AuGeTe in Pmn2_1, #31 by r2SCAN+rVV10 => G 15 GPa, E 40 GPa
AgPd3(114) slab in I4/mmm, #139 by DFT-r2SCAN => r2SCAN E_ads(H2S, molecular) -0.85 eV
BO3PSr3 in P6_3/mmc, #194, gap: HSE06, wavelength: 589, thickness: 500 by r2SCAN with independent particles and HSE06's gap, at long wavelengths => long-wavelength refractive index (IPA) 2.10, zero-frequency birefringence at the independent-particle level 0.073
HfN4Zr2 in Pnma, #62, carriers: holes by HSE06 with spin-orbit coupling where it matters, at 300 K => hole density-of-states effective mass (HSE06) 1.26 m_e
CIn2OTi4 in P-3m1, #164 by r2SCAN+rVV10 (remark: the magnetic order is undecided) => magnetic moment 0.00 μ_B/atom
Ge4S9 in Pca2_1, #29 by r2SCAN+rVV10 => computed band gap 2.42 eV
AlPr2Zn(102) slab in P4/mmm, #123 by RPBE => DFT-RPBE adsorption energy E_ad of molecularly adsorbed CO2 -1.32 eV
Co3Fe2Ge in P-3m1, #164 by DFT-r2SCAN => atomic volume 11.6 A^3/atom
InMg2O6Ta in R3, #146 by DFT-HSE06 => magnetic moment 0.00 μ_B/atom
O12WY6 in R-3, #148 by QSGW => computed band gap 6.22 eV
As2CoZr6 in P-62m, #189, compare: mixture by RPBE against the same mixture relaxed again => ΔE_RPBE vs. competing-phase mixture -19 meV/atom
LaAuO3 in Pbcm by DFT-r2SCAN => density ρ 8.43 g/cm3, E_coh per atom 5.27 eV per atom
O5Y2Zr in P2_1/c, #14 by a fit to the RPA's screening (on r2SCAN's bands) => screening parameter μ 1.42 Å⁻¹
tetragonal molybdenum monoboride by DFT-r2SCAN => density ρ 8.61 g/cm3, formation energy with respect to competing phases -107 meV/atom, E_coh per atom 6.44 eV per atom, DOS at E_F 0.31 per eV per atom [measured: density = 8.77 g/cm³ (α, tetragonal, theoretical density)]
Ba11O23W4 in P1, #1 by r2SCAN+U ΔSCF, scaled to measurement => est. first 4f-to-5d transition energy of Ce(III) in absorption 2.61 eV
K3GaSe3 in P21/c by G0W0@r2SCAN (with r2SCAN's spin-orbit coupling added) => smallest direct bandgap in single-shot GW (G₀W₀) with spin–orbit effects 4.07 eV, computed E_g,dir − E_g (G0W0+SOC) 0.07 eV
Sc4Bi3Te in Cmmm, interstitial O by r2SCAN+rVV10 (remark: sensitive to the k-mesh) => O binding energy (one added atom) 3.77 eV
CaAl2O4 in P21 by r2SCAN+rVV10 => formation energy from the elements -3.36 eV per atom [measured: CaAl2O4 (orthorhombic): formation enthalpy = -2326 kJ/mol]
diyttrium trichloride in C2/m, #12 by vdW-DF3-opt2 => magnetic moment 0.00 μ_B/atom
B2TiW(113) slab in Amm2, #38 by DFT-r2SCAN => E_surf 3.69 J m⁻²
Sb3Sm10Te3 in P-62m, #189 by r2SCAN+rVV10 => compression modulus 69 GPa
Ca26ZnF54 in Fm-3m by DFT-r2SCAN => magnetic moment 0.00 μ_B/atom
Be16MgSe32Zn15 in I-4, #82 by B3LYP => computed band gap 3.74 eV
Y2AuSe in Cmcm by DFT-r2SCAN => G 39 GPa, E 101 GPa
ilmenite cadmium metatitanate by G0W0@r2SCAN (with r2SCAN's spin-orbit coupling added) => smallest direct bandgap in single-shot GW (G₀W₀) with spin–orbit effects 5.01 eV, computed E_g,dir − E_g (G0W0+SOC) 0.13 eV
CrGeO2(11-3) slab in R-3m, #166 by DFT-r2SCAN => work function φ 3.58 eV
La2O9Zr3(001) slab in C2/m, #12 by band alignment in G0W0 (on r2SCAN's bands) (remark: a learned potential puts a cut that couldn't be used 0.25 J/m² lower; the crystal distorts in a learned potential) => E_vac − E_VBM at the G0W0 level 7.74 eV, electron affinity χ at the G_0W_0 level 2.43 eV, E_v(rutile TiO2) − E_v at the G0W0 level -0.44 eV, lowest carrier injection barrier from rutile-phase TiO2 in one-shot GW -0.44 eV, G0W0 electron injection barrier from rutile TiO2 at the most stable face 2.36 eV
GdCrTeO6 in P-31c, (11-24) surface by r2SCAN+U => E_surf 1.35 J m⁻²
BeGeTe4Tl2 in I-42m, #121 by r2SCAN+rVV10 => atomic volume 29.5 A^3/atom
Ba4Mg(001) slab in I4/mmm, #139 by RPBE => DFT-RPBE adsorption energy E_ad of molecularly adsorbed NH3 -0.41 eV
Gd11In9Ni4 in Cmmm, #65 by DFT-r2SCAN => formation energy from the elements -0.57 eV per atom
B2Co2Zr(001) slab in I4/mmm, #139 by DFT-r2SCAN => r2SCAN E_ads(NH3, molecular) -1.31 eV